Calculated properties

According to HSE06 hybrid DFT, potassium hydroxide (KOH) (No. 36) has a computed VBM–CBM gap of 5.60 eV.
According to r2SCAN meta-GGA, Ca<sub>10</sub>(PO<sub>4</sub>)<sub>6</sub>Se (No. 147) has an in-plane electron effective mass m*<sub>ab</sub> of 1.4 mₑ and a m<sub>e</sub>*[001] of 0.55 mₑ.
At the r²SCAN+rVV10 level, KAcTe2 (P63/mmc) shows a V<sub>zz</sub> at the Te nucleus of -0.028 ×10²¹ V/m² and an EFG asymmetry parameter η at the Te site of 0.00.
According to r²SCAN+rVV10, the potassium chromium selenide KCr<sub>2</sub>Se<sub>4</sub> (No. 10) has a net spin moment of 0.76 Bohr magnetons per atom.
At the r²SCAN+U level, the barium tungsten fluoride BaWF<sub>7</sub> (No. 14) shows an elastic stiffness constant C<sub>11</sub> of 31.8 GPa, an elastic stiffness constant C<sub>12</sub> of 19.2 GPa, an elastic stiffness constant C<sub>13</sub> of 17.1 GPa, an elastic stiffness constant C<sub>22</sub> of 40.9 GPa, an elastic stiffness constant C<sub>23</sub> of 17.6 GPa and an elastic stiffness constant C<sub>33</sub> of 38.4 GPa.
According to r2SCAN meta-GGA, the Ti-Pd-Pt-Zn compound TiPdPtZn (No. 216) has a lightness (L*) of 71, an a* (CIELAB colour) of 5, a b* of 0.00 and a chroma in the CIE L*a*b* colour space of 5.
According to r2SCAN meta-GGA, Sc5Co2Ag (I4/mcm) has a computed VBM–CBM gap of 0.00 eV.
According to r2SCAN meta-GGA, Ti3IrTe6 (R-3) has an average Bader charge of Ti of 1.41 e, an average Bader charge of Ir of -0.36 e and an average Bader charge of Te of -0.65 e.
According to r2SCAN meta-GGA, the Ba-In-Sn compound Ba<sub>2</sub>InSn<sub>3</sub> (No. 69) has a mean imaginary dielectric constant ε₂ due to interband transitions at wavelengths of 800 to 2500 nm of 21.
At the r2SCAN meta-GGA level, Ba2Pt5Au12 (R-3m) shows a free-carrier plasma energy without interband screening of 3.50 eV, an unscreened plasma energy (minimum over polarisation directions) of 3.26 eV, a plasmonic quality factor −ε<sub>1</sub>/ε<sub>2</sub> at 633 nm of 0.11, a solar energy absorption of an opaque layer of 43 %, a visible light transmittance of a 10 nm film of 28 % and a spectral width of the indefinite-permittivity range of 0.00 eV.
According to r2SCAN meta-GGA, Ca3Mg2In2 (Immm) has a formation enthalpy of -0.35 eV atom⁻¹.
According to GW (G₀W₀@r²SCAN), PdP<sub>2</sub>O<sub>6</sub> (No. 53) has a computed min. direct gap of 5.09 eV, a quasiparticle weight at the valence band maximum of 0.77, a quasiparticle weight at the conduction band minimum of 0.78, a computed band gap with SOC of 4.97 eV and a computed minimum direct band gap with spin-orbit coupling of 5.04 eV.